r2SCAN ΔSCF on r2SCAN+rVV10 geometries gives a surface O atom (bonded to 2 Hf, and to Mo of the adsorbate; accepting an H bond from O; 0.4 Å below the adsorbate-free surface's top heavy atom) beside intact adsorbed MoO2Cl2 on aminated m-HfO2(001) surface with bridging NH2 and bridging OH coverages of 3.8 and 3.8 nm⁻², respectively (0.95 nm⁻² coverage) (remark: its lab check passed, but had no case like this; the surface is metastable, as it has a lower form) an O 1s core ionization energy (relative to the vacuum level of the surface with no adsorbate, calibrated using one experimental peak) of 535.32 eV, an O 1s CLS relative to the substrate component of 0.61 eV, an initial-state contribution to the O 1s core-level shift relative to the substrate peak of 0.62 eV and an O 1s final-state shift vs. the substrate line of -0.01 eV.
PBEsol ΔSCF on r2SCAN+rVV10 geometries predicts that an O atom (bonded to C and Hf, and to Zr of the surface) of intact adsorbed Hf(MeCp)2Me(OMe) on ZrO2(-111) (monoclinic, hydroxylated, bridging OH at 4.5 nm⁻²) (0.75 nm⁻² coverage) (remark: its lab check passed, but had no case like this) has an O 1s core ionization energy (relative to the vacuum level of the surface with no adsorbate, calibrated using one experimental peak) of 535.90 eV and an O 1s CLS relative to the substrate component of 1.08 eV.
PBEsol ΔSCF on r2SCAN+rVV10 geometries predicts that a surface O atom (bonded to H and 2 Zn; accepting an H bond from O; 0.2 Å above the adsorbate-free surface's top heavy atom) beside intact adsorbed ClF3 on hydroxylated wurtzite ZnO(0001), with 5.6 bridging OH per nm² (coverage 0.92 per nm²) (remark: its lab check passed, but had no case like this; the slab has an unscreened polarization field; partly dissociated, with a bond stretched by over 18%; the slab's own field lowers the top's lines by roughly 0.2 eV against the substrate's; at best metastable, as a reacted form is lower; a bond of the surface opens) has an O 1s core ionization energy (relative to the vacuum level of the surface with no adsorbate, calibrated using one experimental peak) of 534.89 eV and an O 1s CLS relative to the substrate component of 1.36 eV.
r2SCAN ΔSCF on r2SCAN+rVV10 geometries predicts that an O atom (bonded to C and Ru) of intact adsorbed Ru(acac)3 on pristine Mo(110) (0.65 nm⁻² coverage) (remark: its lab check passed, but had no case like this; partly dissociated, with a bond stretched by over 18%; at best metastable, as a reacted form is lower; a charge-transfer final state, so the main line may lie higher) has an O 1s BE (vs. E_F, one-point calibration to experiment) of 531.46 eV.
HSE06 ΔSCF on r2SCAN+rVV10 geometries gives an O atom (in O3; bonded to O, and to Si of the surface) of reacted O3 (turned into CH3O3 (with CH3 from the slab, on Si)) on amorphous SiO2 with 2.1 OSiMe3 and 2.1 OH per nm² (coverage 0.69 per nm²) (remark: its lab check passed, but had no case like this; one small patch, and a learned potential made the glass; the surface is metastable, as it has a lower form; other products may be lower) an O 1s core ionization energy (relative to the vacuum level of the surface with no adsorbate, calibrated using one experimental peak) of 537.63 eV and an O 1s CLS relative to the substrate component of 0.09 eV.
HSE06 ΔSCF on r2SCAN+rVV10 geometries predicts that a surface O atom (bonded to H and 3 Al; donating an H bond to O; 1.4 Å below the adsorbate-free surface's top heavy atom) beside reacted acetylacetone (enol) (split into C5H7O2 (on Al) and H (on O)) on hydroxylated α-Al2O3(1-102), with 4.1 terminal OH and 4.1 bridging OH per nm² (coverage 0.82 per nm²) (remark: other products may be lower) has an O 1s core ionization energy (relative to the vacuum level of the surface with no adsorbate, calibrated using one experimental peak) of 537.11 eV and an O 1s CLS relative to the substrate component of 1.35 eV.
HSE06 ΔSCF on r2SCAN+rVV10 geometries predicts that an O atom (bonded to Mo) of intact adsorbed MoO2Cl2 on hydroxyl-terminated hexagonal La2O3(0001) with a surface OH density of 10.0 nm⁻² (0.83 nm⁻² coverage) (remark: its lab check passed, but had no case like this; one of several forms of this termination; the surface is metastable, as it has a lower form; partly dissociated, with a bond stretched by over 18%; a bond of the surface opens; a little less sure, as it converged slowly) has an O 1s core ionization energy (relative to the vacuum level of the surface with no adsorbate, calibrated using one experimental peak) of 534.36 eV.
r2SCAN ΔSCF on r2SCAN+rVV10 geometries gives a surface O atom (bonded to 2 Ga, and to Al of the adsorbate; level with the adsorbate-free surface's top heavy atom) beside reacted AlCl3 (split into AlCl2 (on Ga and O) and Cl (on Ga)) on pristine (010) facet of β-phase Ga2O3 (0.73 nm⁻² coverage) (remark: its lab check passed, but had no case like this; the surface is metastable, as it has a lower form; other products may be lower) an O 1s core ionization energy (relative to the vacuum level of the surface with no adsorbate, calibrated using one experimental peak) of 537.14 eV, an O 1s CLS relative to the substrate component of 0.79 eV, an initial-state contribution to the O 1s core-level shift relative to the substrate peak of 0.56 eV and an O 1s final-state shift vs. the substrate line of 0.23 eV.
r2SCAN ΔSCF on r2SCAN+rVV10 geometries gives an O atom (in Cl2HOTi; bonded to H and Ti, and to Ga of the surface) of the adsorbed product of the step O-TiCl3* + H2O → O-TiCl2(OH)* + HCl (earlier: TiCl4 binds at O-H and loses Cl as HCl) on non-crystalline InGaZnO4 carrying 6.9 OH per nm² of surface (0.86 nm⁻² coverage) (remark: its lab check passed, but had no case like this; one small patch, and a learned potential made the glass; the surface is metastable, as it has a lower form; the product may have lower forms) an O 1s core ionization energy (relative to the vacuum level of the surface with no adsorbate, calibrated using one experimental peak) of 537.31 eV, an O 1s CLS relative to the substrate component of 2.76 eV, an initial-state contribution to the O 1s core-level shift relative to the substrate peak of 1.35 eV and an O 1s final-state shift vs. the substrate line of 1.41 eV.
PBEsol ΔSCF on r2SCAN+rVV10 geometries predicts that a surface O atom (bonded to 2 Ti, and to Si of the adsorbate; 0.2 Å above the adsorbate-free surface's top heavy atom) beside reacted SiHCl3 (split into Cl2HSi (on O and Ti) and Cl (on Ti)) on bare anatase TiO2(101) (coverage 0.86 per nm²) (remark: its lab check passed, but had no case like this; other products may be lower) has an O 1s core ionization energy (relative to the vacuum level of the surface with no adsorbate, calibrated using one experimental peak) of 536.85 eV and an O 1s CLS relative to the substrate component of 1.18 eV.
PBEsol ΔSCF on r2SCAN+rVV10 geometries gives a surface O atom (bonded to H, Si and Ge; 1.4 Å below the adsorbate-free surface's top heavy atom) beside intact adsorbed RuO4 on Si0.5Ge0.5(100) slab with one Si-bound OH and one Ge-bound H per dimer, alternating between the two sides of the row (0.82 nm⁻² coverage) (remark: its lab check passed, but had no case like this; one random arrangement of the alloy; at best metastable, as a reacted form is lower; a bond of the surface opens) an O 1s core ionization energy (relative to the vacuum level of the surface with no adsorbate, calibrated using one experimental peak) of 537.20 eV.
r2SCAN ΔSCF on r2SCAN+rVV10 geometries predicts that an O atom (bonded to C and Si, and to Ge of the surface) of intact adsorbed SiMe3(OMe) on clean (100) surface of germanium with p(2×2) ordering of buckled dimers (0.78 nm⁻² coverage) (remark: its lab check passed, but had no case like this) has an O 1s core ionization energy (relative to the vacuum level of the surface with no adsorbate, calibrated using one experimental peak) of 537.92 eV.
PBEsol ΔSCF on r2SCAN geometries gives an O atom (bonded to 3 W at 2.01 to 2.19 Å; 3.2 Å from the defect's centre; 1.1 Å outside the electrode's outer plane) at La on Hf's site (2.7 Å into the monoclinic HfO2(010) from the electrode's outer plane) in a stack of (010)-oriented monoclinic HfO2 between (110)-oriented tungsten electrodes with an additional 5.6 oxygen atoms per square nanometre (remark: atoms' shifts narrowly missed their lab check; one small model of the interface; includes a wider rearrangement of the stack; atoms move off their sites; the oxide's binding energies are probably too high) a Fermi-level-referenced O 1s binding energy (calibrated with one measured line) of 530.84 eV.